Computed values

When an antimony-on-cadmium substitution (Sb_Cd) in sphalerite-type CdTe is calculated with HSE06 (remark: a charge may not be stable; a further charge may be stable), the most positive stable charge state is 2 e.
We ran r2SCAN+rVV10 with HSE06 band edges on an iodine-on-antimony substitution (I_Sb) in GaSb-I and found that its most positive stable charge state is 2 e and its minimum stable charge state is 0.00 e.